Computed values

According to r²SCAN + SOC, B19 WIr (DFT-r2SCAN optimised structure, b0 < a0 < c0) has a ⟨vF⟩ of 6.19 ×10⁵ m/s. At the rev-vdW-DF2 level, the dissociation of adsorbed CH3NCH to adsorbed CH3N and CH on Si-terminated TiSi(210) (lattice constants b < c < a) (remark: this method missed its lab check) shows an activation energy from the adsorbed reactant of 0.83 eV. According to ωB97X-D3(BJ), gaseous OEt⁺ (singlet, rearranged, cation of: ethoxyl radical) has a minimum internuclear distance r_min(C–H) of 1.088 Å, a C–C interatomic distance of 1.451 Å and a minimum internuclear distance r_min(C–O) of 1.262 Å. According to LAK on r²SCAN geometries, an O atom (bonded to 2 In and 1 Ga; 2.55 Å from the defect) at interstitial H (charge -1; as H on metal; nearest metals Ga at 1.8 Å, In at 1.9 Å, Ga at 2.8 Å, In at 3.1 Å and In at 3.3 Å) in amorphous In-Ga-Zn-O (In:Ga:Zn = 2:2:1) (remark: such values missed their lab check; a learned potential made the glass; usually not the lowest form at this charge) has an electric quadrupole coupling constant C_Q of the O-17 nucleus of 4.97 MHz. According to HSE06 at r²SCAN's lattice, titanium on the hafnium site adjacent to nitrogen in an interstitial position in m-HfO2 (charge -1, at a 3-fold site of O, C1 symmetry, local vibrational mode: the only one, mainly a stretch of O-N) (remark: its lab check passed, but had no case like this; the structure may be metastable in r2SCAN) has a wave number within the harmonic approximation of 1007 cm^-1. At the RPBE//rev-vdW-DF2 level, CH3CH2OH(a) → CH2CH2OH(a) + H(a) on the Cu(111) facet (remark: the reactant is unbound in this method, so this means little) shows an activation energy from the adsorbed reactant of 1.75 eV. At the rev-vdW-DF2//PBE0-D3(BJ) level, the gas-phase reaction AlH2(CH3CH(CH3)O) → AlH3 + CH3C(CH3)O (remark: the same calculation in ωB97M-V missed its lab check on main-group barriers; the saddle lies below the separated products) shows a single-step activation enthalpy at 298 K of 113.3 kJ mol⁻¹. At the B2GP-PLYP-D3(BJ)//ωB97X-D3(BJ) level, the gas-phase dissociative electron attachment e⁻ + GeH(NH2)3 → GeH(NH2)2⁻ + NH2 (remark: not checked against measurements) shows a thermochemical threshold at 0 K of 2.34 eV.